DFT results

HfWO5 (I4mm) / r²SCAN / volume: 19 Å³ per atom
marcasite-type nickel diantimonide, -1.2% biaxial strain in the (001) plane / GGA-PBE / density of states within about 0.2 eV of the Fermi level: 0.420 states/eV per atom / energy relative to the unstrained cell: 3.374 meV/atom / mean in-plane stress, positive in tension: -2.135 GPa
ZrTaTi6Si8 (Pmm2), at 4 GPa / GGA-PBEsol / density of states within about 0.4 eV of the Fermi level: 0.570 states/eV per atom
α-germanium telluride, -0.5% biaxial strain in the (11-20) plane / SevenNet-0 (machine-learned potential) / lowest optical phonon at the zone centre (negative if imaginary): 81.02 cm⁻¹
WMoS2Se2 (P-6m2), +1% uniaxial strain along [1-100] / r2SCAN+D3(BJ) / volume: 19 Å³ per atom
Ca2Mg2OF6 (Pmmn), -1% biaxial strain in the (001) plane / GGA-PBEsol / volume: 12 Å³ per atom
Sm2AuAgSb4 (P-4m2) / PET-OMat-S (machine-learned potential) (remark: not the ground state) / elastic constant C44: 33.35 GPa
21R-silicon carbide, -2% biaxial strain in the (0001) plane / RPBE / electron effective mass: 0.51 electron masses; vs observed: unstrained SiC (phase not stated): electron mass 0.6 m_e (mean value)
HgSTe4 (Pmmn) / TPSS (remark: doubtful: it includes the strain energy of another functional's geometry) / formation energy: 0.2 eV per atom
In2GaP3 (P3m1) / GFN1-xTB (tight binding) / volume: 25 Å³ per atom
MgCdZn4S6 (R3m), +0.5% biaxial strain in the (11-20) plane / LDA / volume: 20 Å³ per atom
MgLaYO4 (I4mm) / GGA-PBE / hole mass (harmonic mean over directions): 1.677 m_e